First-principles data

Pd₂In (Pnma), grain-boundary-free, perfectly rough surfaces (p = 0), orientationally averaged by r²SCAN + SOC + a Boltzmann size-effect model (remark: not checked against measurements; its bulk resistivity comes from a calculation that missed its lab check) → square-wire resistivity at 295 K and 5 nm linewidth 46.4 μΩ·cm, square-wire resistivity at 295 K and 10 nm linewidth 30.3 μΩ·cm, square-wire resistivity at 295 K and 20 nm linewidth 22.1 μΩ·cm, square-wire resistivity at 295 K and 50 nm linewidth 17.1 μΩ·cm
Ta₃B₄ (Immm), (100)-oriented single crystal, current in the (100) plane at 90° to [010], completely diffuse boundary scattering at the surfaces by r²SCAN + a Boltzmann size-effect model (remark: not checked against measurements; its bulk resistivity comes from a calculation that missed its lab check) → square-wire resistivity at 295 K and 5 nm linewidth 35.5 μΩ·cm, square-wire resistivity at 295 K and 10 nm linewidth 23.3 μΩ·cm, square-wire resistivity at 295 K and 20 nm linewidth 17.1 μΩ·cm
platinum cobalt oxide delafossite, (101̄1)-oriented single crystal, current in the (101̄1) plane at 90° to [1̄21̄0], completely diffuse boundary scattering at the surfaces by r²SCAN + a Boltzmann size-effect model (remark: not checked against measurements; its bulk resistivity comes from a calculation that missed its lab check) → square-wire resistivity at 295 K and 5 nm linewidth 143000 μΩ·cm, square-wire resistivity at 295 K and 10 nm linewidth 73500 μΩ·cm, square-wire resistivity at 295 K and 20 nm linewidth 38700 μΩ·cm